ωB97M-V//PBE0-D3(BJ) gives the gas-phase reaction Mg(acac)2(AsH3) → Mg(acac)2 + AsH3 (acac: acetylacetonato) (remark: not checked against measurements; a ligand is only loosely held) a reaction enthalpy for bond cleavage at 298 K of 11.8 kJ mol⁻¹, a Gibbs free energy of reaction at 298 K and 1 bar of -21 kJ mol⁻¹, a Gibbs free energy of reaction at 500 K and 1 bar of -46 kJ mol⁻¹ and a Gibbs free energy of reaction at 700 K and 1 bar of -70 kJ mol⁻¹.

ωB97M(2)//PBE0-D3(BJ) predicts that the gas-phase reaction CdCl2 → CdCl + Cl has a reaction enthalpy for bond cleavage at 298 K of 378.9 kJ mol⁻¹.

r²SCAN-D4//PBE0-D3(BJ) gives the gas-phase reaction ZnEt2(SMe2) → ZnEt2 + Me2S (remark: not checked against measurements) a reaction enthalpy for bond cleavage at 298 K of 31.0 kJ mol⁻¹.

r²SCAN-D4//PBE0-D3(BJ) predicts that the gas-phase reaction BMe2(tBu) → BMe2 + tBu (remark: not checked against measurements) has a reaction enthalpy for bond cleavage at 298 K of 346.7 kJ mol⁻¹.

ωB97M(2)//PBE0-D3(BJ) gives the gas-phase reaction TeCl(hmds) → TeCl + hmds (hmds: bis(trimethylsilyl)amido) (remark: not checked against measurements; spin-orbit coupling is treated only roughly) a reaction enthalpy for bond cleavage at 298 K of 267.9 kJ mol⁻¹.

CCSD(T)//PBE0-D3(BJ) gives the gas-phase reaction MoCl5(NHMe2) → MoCl5 + HNMe2 a reaction enthalpy for bond cleavage at 298 K of 123.7 kJ mol⁻¹.

ωB97M(2)//PBE0-D3(BJ) predicts that the gas-phase reaction IrCp(vtms)(CO) → IrCp(vtms) + CO (vtms: vinyltrimethylsilane) (remark: not checked against measurements) has a reaction enthalpy for bond cleavage at 298 K of 210.3 kJ mol⁻¹.

PBE0-D3(BJ) predicts that the gas-phase reaction Mn(iPr-amd)2 → Mn(iPr-amd) + iPr-amd (iPr-amd: N,N'-diisopropylacetamidinato) (remark: not checked against measurements) has a reaction enthalpy for bond cleavage at 298 K of 383.7 kJ mol⁻¹ and a ΔS_rxn at 298 K and 1 bar of 201 J/(mol K).

r²SCAN-D4//PBE0-D3(BJ) predicts that the gas-phase reaction WO2Me2 → WO2Me + Me has a reaction enthalpy for bond cleavage at 298 K of 329.4 kJ mol⁻¹.

r²SCAN-D4//PBE0-D3(BJ) predicts that the gas-phase reaction Ca(acnac)2 → Ca(acnac) + acnac (acnac: 4-methylamino-3-penten-2-onato) (remark: not checked against measurements) has a reaction enthalpy for bond cleavage at 298 K of 453.2 kJ mol⁻¹.

ωB97M-V//PBE0-D3(BJ) predicts that the gas-phase reaction InMe3(py) → InMe3 + pyridine (py: pyridine) (remark: this method missed its lab check) has a reaction enthalpy for bond cleavage at 298 K of 71.4 kJ mol⁻¹, a Gibbs free energy of reaction at 298 K and 1 bar of 25 kJ mol⁻¹, a Gibbs free energy of reaction at 500 K and 1 bar of -7 kJ mol⁻¹ and a Gibbs free energy of reaction at 700 K and 1 bar of -39 kJ mol⁻¹.

PBE0-D3(BJ) predicts that the gas-phase reaction Ti(NMe2)3(dmp) → Ti(NMe2)3 + dmp (dmp: 3-dimethylaminopropyl) (remark: not checked against measurements) has a reaction enthalpy for bond cleavage at 298 K of 261.6 kJ mol⁻¹ and a ΔS_rxn at 298 K and 1 bar of 241 J/(mol K).